DFT-LDA gives Ca2MgH4Sb2O10 in P-1, No. 2 a m_e* of 0.45 m_0.

TPSS predicts that Li2AgSn in F-43m, No. 216 (at 20 GPa) has a theoretical VBM–CBM gap of 0.00 eV.